First-principles data

We ran PBE on a (001) slab of maslovite (BiPtTe) (6.8 Å film) and found that its surface energy is 0.41 J m-2. When the (0001) surface of AuAg3 (space group P63/mmc) (4.8 Å film) is calculated with PW91 (remark: doubtful: it includes the strain energy of another functional's geometry), the surface energy is 0.87 J m-2. We ran EAM (force field) on a (100) slab of monoclinic Mo2W2Ta (space group #12) (12.9 Å film) and found that its surface energy is 2.92 J m-2. We ran PBEsol on a (010) slab of orthorhombic Nb2O5 (space group #59) (12.9 Å film) and found that its surface energy is 0.72 J m-2. When a (11-20) slab of trigonal AlGaNAs (space group #156) (5.4 Å film) is calculated with PBEsol (remark: doubtful: it includes the strain energy of another functional's geometry), the surface energy is 0.49 J m-2. We ran r2SCAN on a (10-10) slab of hexagonal ReNbSi (space group #189) (6.0 Å film) (remark: doubtful: it includes the strain energy of another functional's geometry) and found that its surface energy is 2.87 J m-2. When a (010) slab of orthorhombic HfSiO4 (space group #65) (13.1 Å film) is calculated with PBEsol (remark: doubtful: it includes the strain energy of another functional's geometry), the surface energy is 1.34 J m-2. When the (110) surface of LiTiO2 (space group P4/mmm) (6.3 Å film) is calculated with PBE, the surface energy is 0.75 J m-2.